Simulation summary

With RPBE//r2SCAN+rVV10, we obtain for a neutral Ga atom on Si's site in adsorbate-free Si(001)-(2×1) strained biaxially by +1.5% in the surface plane (cell cross-section 2.44 nm² parallel to the surface) (remark: r2SCAN+rVV10 missed its lab check; a bare dimer is flat rather than buckled in some state; may include the trapping of the dopant's carrier; on this stretched face a flat dimer may be lower) a segregation energy from the ninth atomic layer to the sixth atomic layer (negative if favourable) of -0.04 eV.

With r2SCAN+rVV10, we obtain for a neutral Sn atom on Si's site in adsorbate-free Si(001)-(2×1) strained biaxially by +3.0% in the surface plane (cell cross-section 2.51 nm² parallel to the surface) (remark: this method missed its lab check) a segregation energy from the ninth atomic layer to the sixth atomic layer (negative if favourable) of -0.02 eV.

With rev-vdW-DF2//r2SCAN+rVV10, we obtain for a neutral Ge atom on C's site in 2×1-reconstructed H-terminated diamond (001) (cell cross-section 1.01 nm² parallel to the surface) (remark: r2SCAN+rVV10 missed its lab check) a segregation energy from the ninth atomic layer to the sixth atomic layer (negative if favourable) of -0.04 eV.

Calculations on a neutral Bi atom on Si's site in H-covered Si(001)-2×1, strained by +3.0% in its plane (2.51 nm² cell) with r2SCAN+rVV10 (remark: this method missed its lab check) yield a segregation energy from the ninth atomic layer to the sixth atomic layer (negative if favourable) of -0.02 eV and a segregation energy from the ninth atomic layer to the top atomic layer, with that site's H gone to the gas as ½ H2 (negative if favourable) of -1.38 eV.